V_{Si} in 3C-SiC in F-43m, no. 216 (3C polytype, charge -1, spin 3/2, about Td symmetry, nucleus: Si with 4 C at 1.88 to 1.89 Å, 4.73 Å from the atom with the most spin, mean of 12 alike) was studied in r²SCAN on HSE06 geometries, where its local spin population from Voronoi analysis equals -0.001 electrons.

Within PBEsol on HSE06 geometries, Ti_{i} in diamond cubic Si in Fd-3m, no. 227 (charge +2, spin 1, about C3v symmetry, nucleus: Si with 4 Si at 2.36 to 2.47 Å and 1 Ti at 2.74 Å, 2.74 Å from the atom with the most spin, mean of 3 alike) is found to have a local spin population from Voronoi analysis of 0.067 electrons.

Within DD-PBE0 on HSE06 geometries, Pt on Si's site in beta-Si3N4 in P63/m (charge +1, spin 1/2, about Cs symmetry, nucleus: Pt with 4 N at 1.84 to 2.00 Å, part of the defect and with the most spin) is found to have a local spin population from Voronoi analysis of 0.394 electrons.

The O_{As}–v_{Ga} pair in zincblende GaAs in F-43m, no. 216 (charge -1, spin 1/2, about Cs symmetry, nucleus: As with 4 Ga at 2.45 to 2.47 Å, 4.16 Å from the atom with the most spin, mean of 2 alike, the higher in isotropic coupling's size of 2 such) was studied in DD-PBE0 on HSE06 geometries, where its local spin population from Voronoi analysis equals 0.026 electrons.

Y_{Hf} in monoclinic HfO2 in P2_1/c, no. 14 (charge 0, spin 1/2, about C1 symmetry, nucleus: Hf with 7 O at 2.04 to 2.22 Å, 2.14 Å from the atom with the most spin, mean of 2 alike) was studied in r²SCAN on HSE06 geometries (remark: a lower, rearranged state exists), where its local spin population from Voronoi analysis equals -0.014 electrons.

Within HSE06, Al_{Sn} in rutile SnO2 (charge 0, spin 1/2, about C2v symmetry, nucleus: Sn with 6 O at 2.07 to 2.10 Å, 3.67 Å from the atom with the most spin, mean of 2 alike) is found to have a local spin population from Voronoi analysis of -0.001 electrons and a Np↑ − Np↓ in the atom's PAW sphere of -0.001 electrons.

Within HSE06, the Al_{Si}–F_{O} pair in low quartz (SiO2) (charge +1, spin 1/2, about C1 symmetry, nucleus: F with 1 Si at 1.68 Å and 1 Al at 1.81 Å, part of the defect, 2.77 Å from the atom with the most spin) (remark: HSE06, which gave the structure, may spread the hole too far) is found to have a local spin population from Voronoi analysis of -0.002 electrons.

Within r²SCAN on HSE06 geometries, Cu_{C} in C in Fd-3m, no. 227 (charge +1, spin 1, about C3v symmetry, nucleus: C with 3 C at 1.50 Å and 1 Cu at 1.82 Å, 1.82 Å from the atom with the most spin) is found to have a local spin population from Voronoi analysis of -0.014 electrons.

F_{N} in hexagonal GaN (charge +1, spin 1/2, about Cs symmetry, nucleus: F with 3 Ga at 2.05 to 2.07 Å, part of the defect, 2.67 Å from the atom with the most spin) was studied in HSE06 (remark: this charge is never the stable one), where its local spin population from Voronoi analysis equals 0.136 electrons, its atomic s spin population ρs (PAW sphere) equals 0.015 electrons and its Np↑ − Np↓ in the atom's PAW sphere equals 0.030 electrons.

The P_{Si}–H_{i} pair in Si2N2O in Cmc2_1, no. 36 (charge -1, spin 1/2, about C1 symmetry, nucleus: Si with 1 O at 1.64 Å and 3 N at 1.70 to 1.72 Å, 2.73 Å from the atom with the most spin) was studied in r²SCAN on HSE06 geometries (remark: this charge is never the stable one), where its local spin population from Voronoi analysis equals 0.008 electrons.

Within DD-PBE0 on HSE06 geometries, v_{In} in bixbyite In2O3 (charge +2, spin 3/2, on the In site with 6 O at a mean 2.19 Å, about C2 symmetry, nucleus: In with 6 O at 2.15 to 2.24 Å, 4.79 Å from the atom with the most spin) (remark: a lower, rearranged state exists; the state is in doubt; the ground state is unsure) is found to have a local spin population from Voronoi analysis of 0.000 electrons.

O_{P} in cubic InP in F-43m, no. 216 (charge 0, spin 1/2, about Td symmetry, nucleus: In with 1 O at 2.31 Å and 3 P at 2.58 to 2.59 Å, 2.31 Å from the atom with the most spin, mean of 4 alike) was studied in PBEsol on HSE06 geometries, where its local spin population from Voronoi analysis equals 0.075 electrons.

Within PBEsol on HSE06 geometries, Si_{i} in zincblende Si0.5Ge0.5 (an ordered alloy, charge -1, spin 1/2, about C1 symmetry, nucleus: Si with 4 Ge at 2.40 to 2.41 Å, 2.96 Å from the atom with the most spin, mean of 2 alike) (remark: the state is in doubt; probably depends on the cell's size) is found to have a local spin population from Voronoi analysis of 0.026 electrons.